Computed values

compound & symmetry & theory & E$_f$ [eV/atom] \\
\hline
CuIn$_4$AlSe$_8$ & P$\bar{4}$2m & DFT (r2SCAN) & -0.71 \\